{"formula": "tetragonal Zr2PtGe2", "sg": "P4/mbm", "case": "(100) facet, thickness t = 9.8 Å", "xc": "r2SCAN+SOC", "density of electronic states g(E) within roughly 0.2 eV on either side of the Fermi level [states/eV per atom]": 0.564}
{"formula": "monoclinic Ru2Si", "sg": "C2/m", "xc": "hybrid DFT (HSE06)", "density of electronic states g(E) within roughly 0.2 eV on either side of the Fermi level [states/eV per atom]": 0.439}
{"formula": "Ba2Pt6GeAs", "sg": "R-3m", "xc": "DFT (PBEsol)", "density of electronic states g(E) within roughly 0.2 eV on either side of the Fermi level [states/eV per atom]": 0.424, "Voigt–Reuss–Hill shear modulus [GPa]": 30.55, "Hill-averaged Young's modulus [GPa]": 84.55, "elastic stiffness coefficient c11 [GPa]": 184.3, "elastic stiffness coefficient c12 [GPa]": 96.57, "elastic stiffness coefficient c13 [GPa]": 93.54}
{"formula": "tetragonal GdIr2Si2", "sg": "I4/mmm", "case": "(100) facet, thickness t = 8.1 Å", "xc": "hybrid DFT (HSE06)", "remark": "not the ground state", "density of electronic states g(E) within roughly 0.2 eV on either side of the Fermi level [states/eV per atom]": 0.396, "spin polarisation near the Fermi level [%]": 1.97, "maximum atom-resolved spin moment [Bohr magnetons]": 7.168}
{"formula": "cubic LaYRuCu", "sg": "F-43m", "case": "(110) facet, thickness t = 12.2 Å", "xc": "DFT (PBEsol)", "density of electronic states g(E) within roughly 0.2 eV on either side of the Fermi level [states/eV per atom]": 0.629}
{"formula": "rhombohedral LaAgAl4Ge2", "sg": "R-3m", "case": "(10-10) facet, thickness t = 3.7 Å", "xc": "DFT (r2SCAN)", "density of electronic states g(E) within roughly 0.2 eV on either side of the Fermi level [states/eV per atom]": 0.603}
{"formula": "rhombohedral Fe2CoNi", "sg": "R3m", "case": "(11-20) facet, thickness t = 7.4 Å", "xc": "hybrid DFT (HSE06)", "remark": "doubtful: the cells may differ in a second way, such as a distortion that only some of them made, so their differences needn't come from the stated change", "density of electronic states g(E) within roughly 0.2 eV on either side of the Fermi level [states/eV per atom]": 0.217, "spin polarisation near the Fermi level [%]": 9.89}
{"formula": "rhombohedral Zr3TaSe8", "sg": "R-3m", "case": "two-dimensional (2D) nanosheet, 2-layer-thick film", "xc": "DFT (LDA)", "density of electronic states g(E) within roughly 0.2 eV on either side of the Fermi level [states/eV per atom]": 0.359}
{"formula": "monoclinic PtPdTeSe3", "sg": "Pc", "case": "(010) facet, thickness t = 12.0 Å", "xc": "MGGAC", "density of electronic states g(E) within roughly 0.2 eV on either side of the Fermi level [states/eV per atom]": 0.250}
{"formula": "tetragonal Ti2PtNi2", "sg": "P4/mbm", "case": "(100) facet, thickness t = 10.1 Å", "xc": "HISS", "density of electronic states g(E) within roughly 0.2 eV on either side of the Fermi level [states/eV per atom]": 0.353}
{"formula": "cubic BaPdIn", "sg": "P2_13", "case": "(001) facet, thickness t = 10.7 Å", "xc": "DFT (r2SCAN)", "density of electronic states g(E) within roughly 0.2 eV on either side of the Fermi level [states/eV per atom]": 0.607}
{"formula": "tetragonal Mg2NbPd3", "sg": "P4/mmm", "case": "(101) facet, thickness t = 5.6 Å", "xc": "DFT (r2SCAN)", "density of electronic states g(E) within roughly 0.2 eV on either side of the Fermi level [states/eV per atom]": 0.511}